{"compound": "in-plane migration of the substitutional Pd plus Ni-site vacancy pair along the Σ3 (112)[1-10] symmetric tilt boundary of NiAl with the CsCl structure", "method": "DFT (PBEsol)", "remark": "not checked against measurements", "segregation energy relative to the same defect in bulk NiAl (negative = favourable) [eV]": -0.28}
{"compound": "alpha-Al2O3", "space_group": "R-3c", "system": "N on O's site next to interstitial Cu, charge +3, spin 3/2, about C1 symmetry, nucleus: Cu with 5 O at 1.91 to 1.98 Å, 1 N at 1.93 Å and 1 Al at 2.28 Å, part of the defect, 1.93 Å from the atom with the most spin", "method": "hybrid DFT (HSE06)", "remark": "transition-metal guests' couplings missed their lab check; much of the isotropic part may be the PAW potential's error; the orbital term is left out, and may be large", "copper-63 hyperfine interaction along the principal axis of weakest coupling [MHz]": -169, "intermediate-magnitude principal value of the ⁶³Cu hyperfine tensor [MHz]": -182, "principal copper-63 hyperfine component of greatest magnitude [MHz]": -228, "core-electron part A_1c of the ⁶³Cu contact hyperfine coupling [MHz]": -90.3}
{"compound": "reaction Ru(CH3NC(CH3)NCH2)(Me-amd)* → Ru(Me-amd)* + CH3NC(CH3)NCH2* on Al/Ru-terminated RuAl(110)", "system": "Me-amd: N,N'-dimethylacetamidinate", "method": "rev-vdW-DF2", "remark": "this method missed its lab check; the barrier may be too low, as DFT didn't follow the whole path; the barrier may be far too high, as the path may not begin at the reactant's lowest pose", "barrier height from the adsorbed reactant to the transition state [eV]": 1.72}
{"compound": "Ag_6/(2×1)-O/W(110) (θ_O = 0.5 ML, O at 3-fold hollow sites)", "system": "most stable three-dimensional or standing geometry", "method": "r2SCAN+rVV10", "shortest Ag-Ag distance in the cluster [angstrom]": 2.68, "distance to the nearest surface O atom [angstrom]": 2.45, "total Bader charge of the cluster [e]": -0.05, "Hirshfeld-partitioned net spin moment on the supported cluster [μ_B]": 0.0, "E_adh, frozen free-cluster reference (positive = bound) [eV]": 8.08}
{"compound": "4-atom Nb nucleus on a Mo(110) substrate", "system": "most stable configuration found, no reaction with the surface", "method": "DFT (PBEsol)", "remark": "the same calculation in r2SCAN+rVV10 missed its lab check", "E_b = [n E_adatom/slab − E_cluster/slab − (n − 1) E_slab]/n [eV]": 0.61, "energy to remove one atom from the cluster as an isolated adatom [eV]": 1.05, "E_form per atom (vs. bulk metal) [eV]": 0.25, "energy cost of dividing into two surface-bound clusters with 2 and 2 atoms [eV]": 1.19}
{"compound": "monoclinic HfO2", "system": "substitutional As impurity at the O site (As_O), threefold-coordinated O site, charge state +5, As relaxed off-site into an interstitial–vacancy-like configuration", "method": "hybrid DFT (HSE06)", "interatomic distance between As and the 5th nearest of the oxygen atoms neighboring it or its starting position [angstrom]": 3.26, "stretching constant k(As–O) for the 5th nearest O among atoms neighboring As or its starting site [eV/Å²]": -0.7, "interatomic distance between As and the 6th nearest of the oxygen atoms neighboring it or its starting position [angstrom]": 3.36, "stretching constant k(As–O) for the 6th nearest O among atoms neighboring As or its starting site [eV/Å²]": 0.0, "distance r(As–Hf) to the 3rd nearest of the Hf atoms adjacent to As or to its site before relaxation [angstrom]": 3.66, "longitudinal spring constant between arsenic and its 3rd nearest hafnium atom among the neighbors of its relaxed and initial positions [eV/Å²]": 1.3}
{"compound": "gas-phase dissociative ionization e⁻ + Sb(NMe2) → Sb + NMe2⁺ (rearranged) + 2 e⁻", "method": "ωB97M-V//ωB97X-D3(BJ)", "remark": "not checked against measurements; a ground state's spin is unsure", "0 K thermochemical threshold energy [eV]": 7.63}
{"compound": "amorphous indium gallium zinc oxide with an atomic ratio of In:Ga:Zn = 2:3:1", "system": "In atom (bonded to 5 O; 3.14 Å from the defect) at an O vacancy (charge +2; the missing O was bonded to 1 In and 2 Ga; nearest metals Ga at 2.2 Å, In at 2.2 Å, Ga at 2.8 Å, Zn at 3.0 Å and In at 3.1 Å)", "method": "LAK on r2SCAN geometries", "remark": "such values missed their lab check, which had only other elements; a learned potential made the glass; the sign means little, as η is near 1", "¹¹⁵In NMR quadrupolar coupling parameter C_Q [MHz]": -154}
{"compound": "ordered GeSe0.25S0.75", "space_group": "P-1, No. 2", "system": "Cr in an interstitial position (Cr_i), ordered compound, μ_i set to the pure elements", "method": "hybrid DFT (HSE06)", "remark": "a lower state may be missing; a hybrid suits this metal reservoir poorly; not checked against measurements", "formation energy with the Fermi level at midgap [eV]": 0.77, "lowest-formation-energy charge state at midgap [e]": 1, "E_f(q = +3, E_F = E_VBM) [eV]": -0.82, "E_f(q = +2, E_F = E_VBM) [eV]": -0.64, "E_f(q = +1, E_F = E_VBM) [eV]": -0.04, "E_f(q = 0, E_F = E_VBM) [eV]": 1.16}
{"compound": "amorphous indium gallium zinc oxide with an atomic ratio of In:Ga:Zn = 1:1:2", "system": "O atom (bonded to 1 In, 1 Ga and 1 Zn; to 1 In, 1 Ga and 2 Zn without the defect; 1.48 Å from the defect) at interstitial H (charge -1; as a hydroxyl; nearest metals Ga at 2.3 Å, Ga at 2.4 Å, In at 2.8 Å, In at 2.8 Å and Zn at 2.9 Å)", "method": "DFT (r2SCAN)", "remark": "not checked against measurements; a learned potential made the glass; it may ionize in a larger cell; metals trap two of the electrons, and in HSE06 such forms are almost never as stable as charge +1; includes a lasting rearrangement of the glass; without the cell's charged background, about 0.2 eV higher per unit of positive charge; with the core hole its sign may differ", "O 1s XPS binding energy shift (initial-state approximation) referenced to the mean of all O sites in the defect-free film [eV]": 0.06, "defect-induced initial-state shift in the O 1s binding energy of the same atom [eV]": -0.24}
{"compound": "3C-SiC", "space_group": "F-43m, No. 216", "system": "C interstitial (C_i), total spin moment of 0 μB in the +2 charge state and 1 μB in the +1 charge state", "method": "hybrid DFT (HSE06)", "remark": "such values missed their lab check", "reorganisation energy λ for q = +2, starting at the q = +1 equilibrium geometry [eV]": 0.55, "Huang–Rhys factor in charge state +2, starting from the geometry of charge state +1": 8.7, "energy of the effective phonon mode at charge +2, 1D configuration coordinate for the +2/+1 transition [meV]": 58, "reorganisation energy λ for q = +1, starting at the q = +2 equilibrium geometry [eV]": 0.58, "Huang–Rhys factor in charge state +1, starting from the geometry of charge state +2": 8.9, "energy of the effective phonon mode at charge +1, 1D configuration coordinate for the +2/+1 transition [meV]": 61}
{"compound": "6-atom cobalt cluster adsorbed on the α-cristobalite SiO2(101) surface bearing 2.4 trimethylsiloxy and 2.4 OH groups per nm²", "system": "energetically preferred flat adsorption geometry", "method": "r2SCAN+rVV10", "remark": "may include a change of the surface itself; a lower flat form between the capping groups may have been missed; the flat form may be barely stable, or a saddle; the flat form isn't level", "shortest Co-Co distance in the cluster [angstrom]": 2.26, "distance to the nearest surface H atom [angstrom]": 1.88, "total Bader charge of the cluster [e]": 0.06, "Hirshfeld-partitioned net spin moment on the supported cluster [μ_B]": 13.9, "E_adh, frozen free-cluster reference (positive = bound) [eV]": 0.53}
{"compound": "MoO2Br2* + Si* → MoO2Br* + SiBr* on Si-terminated tetragonal MoSi2(112) with a Si precoverage of 16.9 per nm²", "system": "supercell area of 1.24 nm²", "method": "harmonic transition-state theory on RPBE//rev-vdW-DF2", "remark": "the surface itself rearranges; the layer rearranges into a lower form than its reference; the layer has a lower arrangement that the search missed; may be too fast, as any rise to the separated fragments isn't counted", "log10 of the site-normalized forward rate constant in s⁻¹ at unit coverages, 200 °C": 6.0, "log10 of the site-normalized forward rate constant in s⁻¹ at unit coverages, 300 °C": 7.0, "log10 of the site-normalized forward rate constant in s⁻¹ at unit coverages, 400 °C": 7.7}
{"compound": "reaction Hf(MeCp)2* → Hf(cyclo[C(CH2)CHCHCHCH])(MeCp)* + H* on Hf/N-terminated HfN(100)", "method": "rev-vdW-DF2", "remark": "the barrier may be too low, as DFT didn't follow the whole path", "breaking C-H bond distance at the TS [angstrom]": 1.35, "magnitude of the imaginary vibrational wavenumber at the saddle point, slab kept rigid [1/cm]": 612, "Bader charge on the adsorbate in the transition state (net) [e]": -0.46, "ZPVE correction to the forward barrier height [eV]": -0.15}
{"compound": "the reaction CH3OH* → CH2OH* + H* on Rh(211) precovered with 9.4 CO per nm²", "system": "1.07 nm² cell", "method": "harmonic transition-state theory on rev-vdW-DF2", "remark": "this method missed its lab check on clean surfaces' barriers; the barrier may be far too high, as the path may not begin at the reactant's lowest pose; any barrier to entering the layer is left out", "base-10 logarithm of the reaction probability per incident gas molecule at 300 °C, if not blocked by the layer": -4.6}
{"compound": "Ru(CH2CHCHCH2)(PhEt) adsorbed on Ru(10-15) precovered with 5.9 O per nm²", "system": "1.69 nm² cell, PhEt: ethylbenzene", "method": "optB88-vdW//rev-vdW-DF2", "remark": "the same calculation in rev-vdW-DF2 missed its lab check on clean surfaces; the layer rearranges into a higher form than its reference, and a lower one may exist; the search may have missed a lower arrangement of the layer", "adsorption energy E_ads (negative = bound) [eV]": -2.97, "E_ads − E_ads(clean surface), positive if weaker [eV]": 1.47}
{"compound": "GaSb:Ge (F-43m, N_Ge = 5.5×10²⁰ cm⁻³, 3.12% of Ga sites)", "system": "periodically arranged neutral impurities, cell dimensions from r2SCAN+rVV10 for the undoped crystal, no spin-orbit interaction", "method": "DFT (r2SCAN)", "remark": "the same calculation in HSE06 missed its lab check", "Burstein–Moss shift ΔE_BM (undoped host, rigid bands, same electron concentration) [eV]": 0.592, "electron optical mass (pristine host, rigid-band model, same carrier concentration) [mₑ]": 0.171, "unscreened intraband plasma energy ħω_p of the dopant-free host with the Fermi level rigidly shifted to the same electron density [eV]": 2.11}
{"compound": "ZrO2", "space_group": "P42/nmc", "system": "Al on Zr's site", "method": "DD-RSH-CAM", "remark": "this method missed its lab check", "(+3/+1) thermodynamic transition level above the valence band edge [eV]": 2.12, "(+3/+1) thermodynamic transition level below the conduction band edge [eV]": 4.52, "(+1/−1) thermodynamic transition level above the valence band edge [eV]": 2.23}
{"compound": "the gas-phase oxygen transfer Pt(CH3)2(CO) + N2O → PtO(CH3)2(CO) + N2", "method": "r2SCAN-D4//ωB97X-D3(BJ)", "remark": "the same calculation in ωB97M-V missed its lab check on transition metals' reaction enthalpies", "reaction enthalpy ΔH_r (298 K) [kJ mol⁻¹]": -58.0}
{"compound": "C on N's site with added H near the interface of pseudomorphic Al0.25Ga0.75N on GaN(0001)", "system": "depth 4.2 Å in the GaN, Ga-polar (0001) face against Al0.25Ga0.75N, interface 1", "method": "TASK", "remark": "one site in one model; one charge is only metastable; the passivant doesn't stay bonded at the defect; the same calculation in HSE06 missed its lab check", "(+1/0) charge transition level above the VBM of GaN [eV]": -0.77}
{"compound": "reaction NiCp(NO)* → Ni(Cp)* + NO* on Si-terminated NiSi2(111) precovered with 7.8 Cl per nm²", "system": "supercell area of 1.15 nm²", "method": "rev-vdW-DF2", "remark": "this method missed its lab check on clean surfaces' barriers; the surface itself rearranges; the layer rearranges into a higher form than its reference, and a lower one may exist; only an estimate, as no saddle converged; it binds differently on the clean surface", "ΔΔE_TS (covered − clean, each vs. gas phase) [eV]": 1.80}
{"compound": "bare β-Ga2O3(010)", "system": "surface O atom (bonded to 2 Ga, and to Si of the adsorbate; 0.2 Å above the adsorbate-free surface's top heavy atom) beside reacted SiMe2(NMe2)2 (split into C4H12NSi (on Ga and O) and C2H6N (on Ga)), coverage 0.73 per nm²", "method": "r2SCAN ΔSCF on r2SCAN+rVV10 geometries", "remark": "its lab check passed, but had no case like this; the surface is metastable, as it has a lower form; other products may be lower", "O 1s binding energy (referenced to the vacuum level of the adsorbate-free surface, calibrated to one measured line) [eV]": 537.55, "ΔBE(O 1s) vs. the substrate peak [eV]": 1.21, "initial-state term of ΔE_B(O 1s) relative to the substrate line [eV]": 1.06, "core-hole screening contribution to the O 1s BE shift relative to the substrate signal [eV]": 0.15}
{"compound": "gas-phase dissociative ionization e⁻ + SeCl(SMe) → SeCl + SMe⁺ (rearranged) + 2 e⁻", "method": "ωB97M-V//ωB97X-D3(BJ)", "remark": "not checked against measurements", "0 K thermochemical threshold energy [eV]": 10.25}
{"compound": "GeH4 adsorbate on a clean GaAs(110) substrate", "system": "associative (non-dissociative) adsorption at 0.74 nm⁻²", "method": "r2SCAN+rVV10", "shortest bond from adsorbate H to surface Ga [angstrom]": 2.06, "largest change in Ge-H bond length on adsorption [angstrom]": 0.037}
{"compound": "the gas-phase protolysis SnCl2 + CH3SH → Sn(CH3S)Cl + HCl", "method": "PBE0-D3(BJ)//ωB97X-D3(BJ)", "remark": "the same calculation in ωB97M-V missed its lab check on activation energies; the saddle lies below the separated products", "298 K activation enthalpy for the singlet channel measured from the separated-reactant asymptote [kJ mol⁻¹]": -4.1}
{"compound": "zinc-blende BP", "system": "substitutional Nb impurity at the B site (Nb_B), each chemical potential set to the energy per atom of the pure element", "method": "rev-vdW-DF2 with HSE06 band edges", "remark": "not converged with the cell's size; not checked against measurements", "formation energy with the Fermi level at midgap [eV]": 5.51, "lowest-formation-energy charge state at midgap [e]": 0.00}
{"compound": "thermal ALD of copper on Cu(111) from Cu(1-dimethylamino-2-propoxide)2 with H2O2 as co-reactant", "system": "doses: 10 Pa for 2 s then 100 Pa for 10 s, with 5 s purges, dmap: 1-dimethylamino-2-propoxide", "method": "a mean-field microkinetic model on rev-vdW-DF2 (worse than guessing on published processes)", "remark": "this model missed its lab check; deposition by the precursor itself is probably false at low temperatures; the precursor already loosens a ligand as it lands; the model has no sink for the precursor's carbon, so any that stays limits growth; saturation is unsure, as dense layers rebuild the surface; no growth of Cu, with solid CuO favoured; that may be false, as this functional puts deposition too far uphill", "net growth per cycle (GPC) of Cu at 100 °C [atoms/nm²]": 0.00}
{"compound": "alpha-GaN", "system": "Al–Li complex (Al_Ga–Li_Ga), charge -1, spin 1/2, about C1 symmetry, nucleus: Li with 3 N at 1.96 to 1.98 Å, part of the defect, 2.45 Å from the atom with the most spin", "method": "r2SCAN on HSE06 geometries", "isotropic hyperfine constant a(⁷Li) [MHz]": -6.69, "anisotropic ⁷Li hyperfine constant b (A∥ = a + 2b) [MHz]": 2.11, "⁷Li quadrupolar coupling constant C_Q [MHz]": -0.40, "atomic spin population (Voronoi partitioning) [electrons]": 0.014}
{"compound": "the aqueous cleavage of the Si-Br bond of Si(SiH3)3-Br (a cluster model of silicon after a halogen's etch) by acid hydrolysis with H3O⁺", "system": "2 further explicit waters, etchant at 1 mol/L, associative path", "method": "PBE0-D3(BJ)/SMD//B3LYP-D4", "remark": "this method missed its lab check; in ωB97M-V/SMD it lies below a neighboring minimum, so is no barrier from that side; probably too high, as the hydronium must stay beside the bond", "first transition-state free energy referenced to the reactants at infinite separation (silicon–oxygen bond formation, 25 °C) [kJ mol⁻¹]": 50.3}
{"compound": "amorphous InGaO_x (In/Ga = 1/2)", "system": "O atom (of a hydroxyl; neighbours Ga at 1.87 Å (which has 4 O), Ga at 2.00 Å (5 O); H at 0.982 Å; 0.98 Å from the defect) at interstitial H (charge -1; as a hydroxyl; nearest metals Ga at 2.3 Å, Ga at 2.4 Å, Ga at 2.6 Å, Ga at 3.0 Å and In at 3.3 Å)", "method": "HSE06 ΔSCF on r2SCAN geometries", "remark": "a learned potential made the glass; metals trap two of the electrons, and in HSE06 such forms are almost never as stable as charge +1; without the cell's charged background, about 0.2 eV higher per unit of positive charge", "ΔBE(O 1s) relative to the O mean in the defect-free film [eV]": 1.32}
{"compound": "MgO(100) with each replaced O exchanged for 2 Cl, 0.7 per nm², starting from the bare surface", "system": "recoil ejection of MgCl from the surface, whole MgCl group kicked away from the surface along its normal, ligands shared with neighbours included, 4 Mg-O and 3 Cl-Mg surface bonds, Mg 2.45 Å below the topmost atom, 1.41 nm² slab cell at 0 K", "method": "DFT (r2SCAN)", "mean Bader charge on the bonded O neighbors before the kick [e]": -1.67}
{"compound": "crystalline GaSb (F-43m) containing 6.25 Ge_Ga impurities per hundred Ga sites (1.1×10²¹ cm⁻³)", "system": "periodically arranged neutral impurities, cell dimensions from r2SCAN+rVV10 for the undoped crystal, no spin-orbit interaction", "method": "DFT (r2SCAN)", "remark": "not checked against measurements", "ratio of free-electron concentration to dopant concentration": 1}